Calculated properties

Within GGA-PBEsol, tetragonal Ni9ZnSn2 in P4/mmm is found to have a formation energy from the elements of -0.18 eV atom⁻¹. Within LDA, monoclinic C4H6O in C2/c is found to have a formation energy from the elements of -0.25 eV atom⁻¹. Within WC, tetragonal Ru3Co4Ga in P4/mmm (remark: doubtful: it includes the strain energy of another functional's geometry) is found to have a formation energy from the elements of 0.06 eV atom⁻¹. Within PET-OMat-S (machine-learned potential), orthorhombic V2Ni3 in Cmcm is found to have a formation energy from the elements of -0.18 eV atom⁻¹. monoclinic Mg3Pt2Ga4 in C2/m was studied in BEEF-vdW, where its formation energy from the elements equals -0.51 eV atom⁻¹. Within WC, tetragonal AgCo in P4/mmm is found to have a formation energy from the elements of 0.47 eV atom⁻¹. Pb4Cd2Se5Te in P-3m1 was studied in r²SCAN, where its formation energy from the elements equals -0.63 eV atom⁻¹. tetragonal HgPt5Pd2 in I4/mmm was studied in LDA+SOC, where its formation energy from the elements equals -0.02 eV atom⁻¹. Co2Mo2Si3Ge in P4mm was studied in PET-OMat-S (machine-learned potential), where its formation energy from the elements equals -0.15 eV atom⁻¹. Ba3GeO5 in P-43m was studied in LDA (remark: doubtful: it includes the strain energy of another functional's geometry), where its formation energy from the elements equals -2.70 eV atom⁻¹. monoclinic Cr3Co7 in C2/m was studied in r²SCAN (remark: doubtful: a missing or small moment may come from starting with too little spin, or none), where its formation energy from the elements equals 0.33 eV atom⁻¹. tetragonal Pt4Se in P-421c was studied in LAK (remark: doubtful: it includes the strain energy of another functional's geometry), where its formation energy from the elements equals 0.14 eV atom⁻¹.